Calculated properties

ordered Ge0.3Si0.7 in No. 44, under biaxial strain of +1.6% in the (001) plane by PBEsol -> longest Si–X distance (X = first-shell neighbor) 2.410 Å, (001) out-of-plane strain -1.278 %
ordered Ge0.25Si0.75O2 in No. 65, under biaxial strain of +3% in the (001) plane by PBEsol -> longest Si–X distance (X = first-shell neighbor) 1.927 Å, (001) out-of-plane strain -1.453 %
NiPtSi2 in No. 31, at p = 9 GPa by PBEsol -> longest Si–X distance (X = first-shell neighbor) 2.680 Å, change in cell volume -4.279 %
CoNi2Si6 in Immm, -0.5% biaxial strain in the (001) plane by PBEsol -> longest Si–X distance (X = first-shell neighbor) 2.327 Å, (001) out-of-plane strain 0.370 %
Pd5IrGeSi2 in Amm2, +3% biaxial strain in the (010) plane by r2SCAN -> longest Si–X distance (X = first-shell neighbor) 3.123 Å, (010) out-of-plane strain -3.311 %
FeB-type TiSi in Pnma, +1.2% biaxial strain in the (100) plane by PBE -> longest Si–X distance (X = first-shell neighbor) 2.770 Å, (100) out-of-plane strain -1.007 %
SnSi2Ge3 in No. 44, -1% [010] uniaxial strain by LDA -> longest Si–X distance (X = first-shell neighbor) 2.409 Å, mean strain normal to the load axis 0.210 %
ordered Si0.5Ge0.25Sn0.25 in No. 51 by LDA -> longest Si–X distance (X = first-shell neighbor) 2.406 Å
Pb3Si5 in No. 25, -1% [100] uniaxial strain by r2SCAN -> longest Si–X distance (X = first-shell neighbor) 2.669 Å, mean strain normal to the load axis 0.353 %
Ni3PdSi4 in No. 6, under biaxial strain of +1% in the (001) plane by LDA -> longest Si–X distance (X = first-shell neighbor) 2.780 Å, (001) out-of-plane strain -1.089 %
NiPt3Ge2Si2 in No. 6, under biaxial strain of +2% in the (100) plane by PBEsol -> longest Si–X distance (X = first-shell neighbor) 2.836 Å, (100) out-of-plane strain -1.934 %
SnGeSi2O8 in Cmm2, +3.6% uniaxial strain along [100] by PBEsol -> longest Si–X distance (X = first-shell neighbor) 1.917 Å
MnP-type PtSi, under biaxial strain of -1% in the (001) plane by PBE -> longest Si–X distance (X = first-shell neighbor) 2.862 Å, (001) out-of-plane strain 0.960 %
GeSi2O6 in No. 21, -2.25% [001] uniaxial strain by PBEsol -> longest Si–X distance (X = first-shell neighbor) 1.619 Å, mean strain normal to the load axis 0.969 %
ZrGeSi2O8 in No. 10, under biaxial strain of -2% in the (100) plane by PBE -> longest Si–X distance (X = first-shell neighbor) 1.831 Å, (100) out-of-plane strain 2.148 %
Mo2WTaSi8 in No. 35 by PBEsol -> longest Si–X distance (X = first-shell neighbor) 2.652 Å
ordered Sn0.25Si0.75O2 in No. 12, -1% [010] uniaxial strain by PBEsol -> longest Si–X distance (X = first-shell neighbor) 1.892 Å, mean strain normal to the load axis 0.330 %
ordered Sn0.5Si0.5O2 in No. 65, under biaxial strain of -0.5% in the (001) plane by PBEsol -> longest Si–X distance (X = first-shell neighbor) 1.870 Å, (001) out-of-plane strain 0.348 %
AuSi4 in Ccce, at 10 GPa by PBEsol -> longest Si–X distance (X = first-shell neighbor) 2.550 Å, change in cell volume -7.096 %
Si3C2 in No. 8, -0.8% [010] uniaxial strain by PBE -> longest Si–X distance (X = first-shell neighbor) 2.392 Å, mean strain normal to the load axis 0.094 %
ordered Si0.5Sn0.5 in No. 44, -1% [100] uniaxial strain by PBEsol -> longest Si–X distance (X = first-shell neighbor) 2.601 Å, mean strain normal to the load axis 0.225 %
ordered Ge0.5Si2.5N4 in No. 6, -0.8% [100] uniaxial strain by PBE -> longest Si–X distance (X = first-shell neighbor) 1.768 Å, mean strain normal to the load axis 0.219 %
La2Si2O7 in No. 11, under biaxial strain of +1.5% in the (001) plane by r2SCAN -> longest Si–X distance (X = first-shell neighbor) 1.680 Å
ZrHfSiO6 in P2, +4.5% uniaxial strain along [010] by PBEsol -> longest Si–X distance (X = first-shell neighbor) 1.634 Å, mean strain normal to the load axis -2.001 %
Si in No. 12, under biaxial strain of -0.8% in the (001) plane by PBEsol -> longest Si–X distance (X = first-shell neighbor) 2.401 Å, (001) out-of-plane strain 0.530 %
SnSi3C2Ge2 in No. 38, at p = 3 GPa by PBEsol -> longest Si–X distance (X = first-shell neighbor) 2.016 Å, change in cell volume -2.686 %
Ti3NbSi2Ge2 in No. 47 by PBEsol -> longest Si–X distance (X = first-shell neighbor) 2.928 Å
TaTiSiGe in No. 25, -1% [010] uniaxial strain by r2SCAN -> longest Si–X distance (X = first-shell neighbor) 2.719 Å, mean strain normal to the load axis 0.295 %
Ti3TaSi4 in No. 47, -3% [001] uniaxial strain by PBEsol -> longest Si–X distance (X = first-shell neighbor) 2.882 Å, mean strain normal to the load axis 1.397 %
ZrSi2O6 in No. 21 by PBEsol -> longest Si–X distance (X = first-shell neighbor) 1.627 Å
Ti4Si3Ge in P2/m, at 10 GPa by PBEsol -> longest Si–X distance (X = first-shell neighbor) 2.793 Å, change in cell volume -6.728 %
ordered Sn0.5Ge0.25Si0.25 in No. 8, +1.6% [100] uniaxial strain by PBE -> longest Si–X distance (X = first-shell neighbor) 2.665 Å, mean strain normal to the load axis -0.326 %